DFT results

| compound | symmetry | system | method | remark | result |
|---|---|---|---|---|---|
| Ni2Mn3O8 | C2/m, #12 | Cu incorporated on the Ni sublattice (Cu_Ni), 1 in 8 | r2SCAN | - | substitution energy 1.10 eV |
| Mg3PtAl3Ge2 | P-62m, #189 | - | LDA | doubtful | near-Fermi-level density of states (DOS, window half-width ≈ 0.4 eV) 0.239 states/eV per atom |
| WMoCrC3 | P3m1, #156 | - | HSE06 | doubtful: it includes the strain energy of another functional's geometry | formation energy 0.09 eV/atom |
| TiSi2 | C2/c, #15 | Nb incorporated on the Ti sublattice (Nb_Ti), 1 in 10 | PET-OMAD-S (machine-learned potential) | - | substitution energy 0.36 eV |